Simulation summary

With r2SCAN, we obtain for P-doped Σ5 (210)[001] symmetric tilt grain boundary in fcc Ir (1.21 solute atoms/nm²) (remark: this method missed its lab check) an impurity segregation energy at its preferred segregation site, relative to its preferred site in bulk iridium (negative if bound) of -2.19 eV.